DFT results

## non-crystalline In-Zn oxide of metal composition In:Zn = 2:1, In atom (with a share of the trapped electrons; neighbours O at 2.06, 2.14 and 2.16 Å; nearest metal Zn at 2.99 Å; 1.23 Å from the defect) at an O vacancy (charge 0; the missing O was bonded to 3 In and 1 Zn; nearest metals In at 1.2 Å, In at 2.2 Å, In at 2.4 Å, Zn at 2.6 Å and In at 3.6 Å)
r2SCAN ΔSCF results
remark: not checked against measurements; a learned potential made the glass; it may ionize in a larger cell
core-level In 3d binding-energy shift (relative to its element's mean in the defect-free film): -0.53 eV

## amorphous InGaZnO4 with a low mass density of 5.53 g cm⁻³, metal with a share of the trapped electrons at an O vacancy (charge 0)
HSE06 ΔSCF on r2SCAN geometries results
remark: not checked against measurements; a learned potential made the glass; some sites may ionize in a larger cell; some sites include a lasting rearrangement of the glass
core-level In 3d binding-energy shift (relative to its element's mean in the defect-free film, highest of 26 sites where that is In): 0.60 eV
scatter (1σ) of the core-level In 3d binding-energy shift (over 26 sites where that is In): 0.38 eV
core-level In 3d binding-energy shift (relative to its element's mean in the defect-free film, mean over the 3 sites where it's bonded to 5 O): -0.35 eV